| Crystal | Space group | System | Functional | Remark | Result |
|---|---|---|---|---|---|
| Mg-Y-Au-Cu compound Mg₃Y₃AuCu₂ | P6̄2m, hexagonal | (101̄0) face, 6.4 Å thick | PBEsol | - | surface energy 1.28 J/m2 |
| AlPt13Pd2 | P4/mmm | far pair | HSE12 | - | density of states within about 0.4 eV of the Fermi level 0.836 states/eV per atom |
| potassium lanthanum indium chloride KLaIn₂Cl₆ | R3, rhombohedral | - | HSE06 | - | computed widest gap near the Fermi level 4.666 eV; computed gap between filled and empty levels 4.666 eV |
| Rb3NaRu2O8 | P-3m1 | Cl substituting for O (2-fold site), 1 in 24 | RS-DDH | - | net spin moment of the cell 13 μB; largest spin moment on one atom 1.378 μB |
| TiAlTa2C4 | P2/m | - | LDA | - | density of states within about 0.4 eV of the Fermi level 0.237 states/eV per atom |
| W-Ni compound WNi₈ | I4/mmm, tetragonal | (001) face, 3.5 Å thick | MEAM (force field) | - | surface energy 1.99 J/m2 |
| (100)-oriented Cr1 Cu1 O3 S1 Sr2 surface | P4/nmm, tetragonal | 9.7 Å thick | HSE06 | - | net moment 0.38 μB/atom |
| thulium iron silicide TmFe₂Si₂ | I4/mmm, tetragonal | - | r2SCAN | - | net moment 0.82 μB/atom |
| La2Ni3Au4 | Fmmm | - | HSE06 | - | volume 18.3 Å³/atom |
| Ba1 Mn1 O8 S2 | R3̄, rhombohedral | Mn_S (q = 0) defect, 36-site supercell, all Δμ = 0 relative to the elemental phases | HSE06 | doubtful: it includes the strain energy of another functional's geometry | defect formation energy 3.49 eV |
| RuCoPbO6 | P312 | (11-20) surface, 7.6 Å film | PBEsol | doubtful | surface energy 0.90 J/m2 |
| WRh2Cu | - | (100) film, about 8 Å thick ({110} on the underlying tetragonal axes), with Co for the outermost Cu | PBEsol | - | work function 4.97 eV |
| strontium manganese rhenium silicide Sr₄Mn₃ReSi₄ | I4̄2m, tetragonal | - | r2SCAN | - | longitudinal speed of sound in a polycrystal 3.694 km/s; transverse speed of sound in a polycrystal 2.378 km/s; elastic Debye temperature 263.9 K |
| niobium gallium selenide NbGa₅Se₉ | P1, triclinic | middle pair | HSE06 | - | computed widest gap near the Fermi level 1.370 eV; computed gap between filled and empty levels 1.370 eV; net spin moment of the cell 4 μB; largest spin moment on one atom 1.287 μB; interaction energy of the pair (negative for attraction) -0.022 eV |
| uranium oxytelluride (UOTe) | P4/nmm, tetragonal | Cl_O defect, 1-in-8 replacement | PBEsol | doubtful | density of states within about 0.4 eV of the Fermi level 1.726 states/eV per atom; spin polarisation near the Fermi level 93.47 % |
| K2 Se1 Sn1 Te1 | P2₁/m, monoclinic | - | PET-OMAD-S (machine-learned potential) | - | energy of formation -0.82 eV/atom |